DFT results

Within r2SCAN, a nearest-neighbor Be_i–B_Ga pair in gallium nitride (charge 0, C1 but nearly Cs symmetry, local vibrational mode: the 2nd highest of 13) is found to have a fraction of the mode's kinetic energy localized on the defect's B atom of 0.64, a KE(N)/KE(mode) for N at 1.52 Å from defect B (higher ratio of 2 such atoms) of 0.16, a fractional contribution to the mode's kinetic energy from the smaller contributor of 2 nitrogen atoms 1.52 Å from the defect's boron of 0.15 and an angle between the c axis and the displacement of the defect B atom of 90 degrees.
Within r2SCAN, Be on In's site next to Si on In's site in zinc-blende InP [F-43m] (charge 0, Cs symmetry, local vibrational mode: the highest of 12 found about its light atoms) (remark: further local modes may be missing; the cell may be too small) is found to have a fraction of the mode's kinetic energy localized on the defect's Be atom of 0.83, a higher of the kinetic energy distribution (KED) fractions for the 2 phosphorus atoms 2.24 Å from the defect's beryllium of 0.08, a lower of the kinetic energy distribution (KED) fractions for the 2 phosphorus atoms 2.24 Å from the defect's beryllium of 0.08 and an angle of the mode eigenvector to a ⟨110⟩ axis at the defect's beryllium atom of 0 degrees.